CH₃CH(CH₃)NC(CH₃)NC(CH₃)₂O(ads) on Cu(111) / optB88-vdW//rev-vdW-DF2 (remark: the same calculation in rev-vdW-DF2 missed its lab check) / E_f (vs. CH₄(g), NH₃(g), H₂O(g), H₂(g)): 6.34 eV
Co(tmeda)(C2H5)Cl adsorbed on Al/Co-terminated CoAl(110), tmeda: tetramethylethylenediamine / rev-vdW-DF2 (remark: this method missed its lab check; the program warned about an electronic state; some starts fell apart, so it may be short-lived) / formation energy (reference states: Co(s), CH₄(g), NH₃(g), HCl(g), H₂(g)): 5.57 eV
c-CH(O)CH₂CH₂CHCHCH/Ru(10-15) / rev-vdW-DF2 (remark: this method missed its lab check) / formation energy relative to H₂O(g), CH₄(g) and H₂(g): 4.05 eV
interstitial O₂ in amorphous In-Zn-O (In:Zn = 1:5), located by a void, where at net charge 0 it sits as triplet molecular O₂, one O free of metal bonds and the other forming a 2.27 Å Zn–O bond, electron chemical potential at the CBM, gaseous O₂ as reference state / DD-PBE0 (remark: a learned potential made the glass; not checked against measurements, and a related check on crystals missed; without dispersion; one site in one model) / formation energy in charge state 0: 1.76 eV / formation energy in charge state -1: 0.52 eV / formation energy in charge state -2: -0.77 eV
MoCl₂ adsorbed on Mo(110) with an C precoverage of 5.3 nm⁻², surface cell area 1.12 nm² / optB88-vdW//rev-vdW-DF2 (remark: the same calculation in rev-vdW-DF2 missed its lab check on clean surfaces; the surface itself rearranges; the layer has a lower arrangement that the search missed) / formation energy w.r.t. Mo(s) + HCl(g) + H₂(g): -3.31 eV / adsorption energy difference from the bare surface (positive if weaker): -0.22 eV
ring-closed C(CH₂CH₃)(SiH₂)CHCHCHCH adsorbed on the silicon-terminated (111) face of NiSi₂ / rev-vdW-DF2 (remark: this method missed its lab check) / formation energy relative to CH₄(g), SiH₄(g) and H₂(g): 5.89 eV
MoCp adsorbed on Si-terminated tetragonal MoSi2(112) / RPBE//rev-vdW-DF2 (remark: the same calculation in rev-vdW-DF2 missed its lab check) / formation energy w.r.t. Mo(s) + CH₄(g) + H₂(g): 4.55 eV
Al(CH₃)₃F on Al-terminated γ-TiAl(110) / r2SCAN+rVV10//rev-vdW-DF2 (remark: the same calculation in rev-vdW-DF2 missed its lab check; the slab's lower magnetic state isn't used) / formation energy relative to Al(s), CH₄(g), HF(g) and H₂(g): -0.55 eV
substitutional F at the O site in amorphous InGaZnO₄ quenched at 3 K/ps, O site, pre-defect bonds to Ga of 1.89/1.89/1.92 Å, E_F = E_C, vs. ½F₂ and ½O₂ / HSE06 hybrid DFT (remark: a learned potential made the glass; not checked against measurements; one site in one model; includes a lasting rearrangement of the glass) / formation energy in charge state +1: -1.04 eV / formation energy in charge state -1: 0.26 eV
CH3C(O)2CC(CH2)O adsorbed on Rh(211) / optB88-vdW//rev-vdW-DF2 (remark: the same calculation in rev-vdW-DF2 missed its lab check) / formation energy relative to CH₄(g), H₂O(g) and H₂(g): 5.06 eV
CH₃CH₂CH₂(ads) on Si-terminated WSi₂(112), tetragonal phase / optB88-vdW//rev-vdW-DF2 (remark: the same calculation in rev-vdW-DF2 missed its lab check) / formation energy referenced to gas-phase CH₄ and H₂: 0.67 eV
N occupying the oxygen site in amorphous 1:1:2 In-Ga-Zn oxide, O site, original bond lengths 1.88 Å (Ga) and 2.02, 2.07, 2.08 Å (Zn), Fermi energy at the CBM, relative to ½N₂ and ½O₂ / DD-PBE0 (remark: a learned potential made the glass; not checked against measurements, and a related check on crystals missed; one site in one model; may include the glass's own relaxation) / formation energy in charge state +1: 6.70 eV
atomic Si adsorbed on Si-terminated PtSi(011) (axes b < a < c) / rev-vdW-DF2 (remark: this method missed its lab check) / formation energy referenced to gas-phase SiH₄ and H₂: 0.04 eV
O interstitial near the amorphous Al₂O₃/amorphous InGaZn₄O₇ interface, host a-Al₂O₃, depth from interface 2: 5.4 Å, bonded neighbors: 1 O at q = +2, 4 Al at q = -2, Fermi level: VBM of a-InGaZn₄O₇, reservoir: O₂ molecules / HSE06 hybrid DFT (remark: one site in one model; its depth differs with its charge; not checked against measurements) / defect formation energy in charge state -1: 3.57 eV
SiBr₃ adsorbate on (021)-oriented C49 TiSi₂ terminated by its Si plane (lattice constants a < c < b) / optB88-vdW//rev-vdW-DF2 (remark: the same calculation in rev-vdW-DF2 missed its lab check; some starts fell apart, so it may be short-lived) / formation energy relative to HBr(g), SiH₄(g) and H₂(g): -3.37 eV
F occupying the oxygen site in a-Ga₂O₃, O site, pre-defect bonds to Ga of 1.85/1.85/1.96 Å, E_F = E_C, vs. ½F₂ and ½O₂ / r2SCAN meta-GGA (remark: a learned potential made the glass; not checked against measurements; one site in one model) / formation energy in charge state +1: -0.63 eV
CCHCHO(ads) on Ir(111) / r2SCAN+rVV10//rev-vdW-DF2 (remark: the same calculation in rev-vdW-DF2 missed its lab check) / formation energy relative to CH₄(g), H₂O(g) and H₂(g): 3.31 eV
BC on Al-terminated RuAl(100) / r2SCAN+rVV10//rev-vdW-DF2 (remark: the same calculation in rev-vdW-DF2 missed its lab check) / formation energy relative to BH₃(g), CH₄(g) and H₂(g): 2.07 eV
CH2CH adsorbed on Si-terminated TiSi(210) (axes b < c < a) / optB88-vdW//rev-vdW-DF2 (remark: the same calculation in rev-vdW-DF2 missed its lab check) / formation energy referenced to gas-phase CH₄ and H₂: 1.67 eV
self-trapped hole center in the peroxide configuration (q = +2) in amorphous In-Ga-Zn oxide (10:1:1 cation ratio), on atoms within a few Å of an O site at the top of the valence band, originally bonded to Zn at 2.08 Å, In at 2.10 Å, In at 2.11 Å, In at 2.21 Å, Fermi level at the conduction band minimum, against the perfect film / r2SCAN meta-GGA (remark: a learned potential made the glass; not checked against measurements, and a related check on crystals missed; one site in one model; the holes would rather be in the valence band) / formation energy in charge state +2: 2.42 eV
Al(acac) adsorbed on Al-terminated θ-CuAl2(001) precovered with 10.9 O per nm², 1.46 nm² cell, acac: acetylacetonate / rev-vdW-DF2 (remark: this method missed its lab check on clean surfaces; the surface itself rearranges; the layer rearranges into a lower form than its reference; may include a further rebuilding of the surface) / formation energy relative to Al(s), CH₄(g), H₂O(g) and H₂(g): 2.28 eV / adsorption energy difference from the bare surface (positive if weaker): -0.72 eV
near-interface H interstitial in Si₃N₄/Si(001), 0.5 Å into the Si from interface 1, bonded to 1 N at charge +1, bonded to 2 Si at charge -1, Fermi level at the VBM of Si, against H2 molecules / HSE06 hybrid DFT (remark: one site in one model; the H stays a proton, with its electrons on the stack's own atoms; not checked against measurements) / defect formation energy in charge state 0: 1.08 eV
O interstitial in amorphous In-Zn-O (In:Zn = 2:1), at a site where it rests at charge 0 as a peroxide ion, with O bonded to In at 2.07 Å, In at 2.37 Å, and O bonded to Zn at 2.02 Å, In at 2.26 Å, In at 2.28 Å, Fermi level at the conduction band minimum, against ½O2 / DD-PBE0 (remark: a learned potential made the glass; not checked against measurements, and a related check on crystals missed; one site in one model; includes a lasting rearrangement of the glass) / formation energy in charge state -2: -1.16 eV
O interstitial in amorphous Ga-Zn-O (Ga:Zn = 2:1), site of a peroxide dumbbell at defect charge 0, one O lying 1.89 Å from Ga and 2.22 Å from Zn, its partner 1.86 Å from Ga and 2.05 Å from Zn, Fermi level at E_C, half of one O₂ molecule as reference / HSE06 hybrid DFT (remark: a learned potential made the glass; not checked against measurements, and a related check on crystals missed; one site in one model) / formation energy in charge state 0: 1.09 eV / formation energy in charge state -2: -2.24 eV
H interstitial near the amorphous SiO₂/amorphous InGaZnO₄ interface, within amorphous InGaZnO₄, 3.5 Å off interface 1, attached to 1 O in charge state q = +1, to 1 Ga in charge state q = -1, electron chemical potential at the VBM of a-InGaZnO₄, H₂ molecules as reference / HISS (remark: one site in one model; its depth differs with its charge; not checked against measurements) / defect formation energy in charge state -1: 4.61 eV
Mo/N-terminated β-Mo₂N(001) with adsorbed CH₂NC / RPBE//rev-vdW-DF2 (remark: the same calculation in rev-vdW-DF2 missed its lab check; the program warned about an electronic state) / formation energy relative to CH₄(g), NH₃(g) and H₂(g): 3.10 eV
Ti(C₂H₄)Br₃ on Al-terminated Al₃Ti(110) / r2SCAN+rVV10//rev-vdW-DF2 (remark: the same calculation in rev-vdW-DF2 missed its lab check) / formation energy relative to Ti(s), HBr(g), CH₄(g) and H₂(g): -4.20 eV
F on O's site in amorphous In-Ga-Zn oxide (In:Ga:Zn = 4:1:1), at an O site originally bonded to Zn at 2.02 Å, In at 2.16 Å, In at 2.16 Å, In at 2.39 Å, Fermi level at the conduction band minimum, against ½F2 and ½O2 / HSE06 hybrid DFT (remark: a learned potential made the glass; not checked against measurements; one site in one model; in a larger cell the conduction band may take its electrons) / formation energy in charge state -1: 0.31 eV
interstitial oxygen in amorphous indium gallium zinc oxide (In:Ga:Zn = 4:2:3), at a site where it rests at charge 0 as a peroxide ion, with O bonded to Zn at 1.91 Å, Zn at 2.05 Å, and O bonded to In at 2.13 Å, In at 2.28 Å, In at 2.52 Å, Fermi level at the conduction band minimum, against ½O2 / DD-PBE0 (remark: a learned potential made the glass; not checked against measurements, and a related check on crystals missed; a single hole may be bound too weakly; one site in one model) / formation energy in charge state -1: 0.84 eV
chlorine substituting for oxygen in amorphous indium zinc oxide with In:Zn = 1:2, at an O site originally bonded to Zn at 2.02 Å, In at 2.09 Å, In at 2.13 Å, Zn at 2.22 Å, Fermi level at the conduction band minimum, against ½Cl2 and ½O2 / DD-PBE0 (remark: a learned potential made the glass; not checked against measurements; one site in one model; may include the glass's own relaxation) / formation energy in charge state +1: 1.89 eV
Ta(CH₃O)₄ on Si-terminated TaSi₂(10-12) / rev-vdW-DF2 (remark: this method missed its lab check) / formation energy relative to Ta(s), CH₄(g), H₂O(g) and H₂(g): -0.29 eV
SiH adsorbed on Si-terminated ZrSi2(021) (axes c < a < b) / RPBE//rev-vdW-DF2 (remark: the same calculation in rev-vdW-DF2 missed its lab check) / formation energy referenced to gas-phase SiH₄ and H₂: -0.48 eV